First-principles data

orthorhombic Mo2 P4 Ta1 W1 in No. 38
functional: GGA-PBEsol
remark: without LO-TO splitting
highest optical phonon frequency at Γ: 444 1/cm

CaAl2O4 in P21/m, +1.6% biaxial strain in the (001) plane
functional: HSE
remark: without LO-TO splitting
highest optical phonon frequency at Γ: 708 1/cm

Cu$_{2}$Be in I4/mmm
functional: GGA-PBEsol
remark: without LO-TO splitting
highest optical phonon frequency at Γ: 464 1/cm

InZn$_{6}$Y$_{2}$ in P-3m1
functional: GGA-PBEsol
remark: without LO-TO splitting
highest optical phonon frequency at Γ: 209 1/cm

orthorhombic IrV
functional: SG4
remark: without LO-TO splitting
highest optical phonon frequency at Γ: 340 1/cm

Ga$_{2}$S$_{5}$ in I4/m
functional: PET-MAD-S 1.6+D3(BJ) (machine-learned potential)
remark: without LO-TO splitting
highest optical phonon frequency at Γ: 418 1/cm

Si$_{3}$GeC$_{6}$ in Cm, -0.75% biaxial strain in the (100) plane
functional: PET-MAD-S 1.6 (machine-learned potential)
remark: without LO-TO splitting
highest optical phonon frequency at Γ: 991 1/cm

Rb2CuAuC4 in Pmmm
functional: GGA-PBEsol
remark: without LO-TO splitting
highest optical phonon frequency at Γ: 1999 1/cm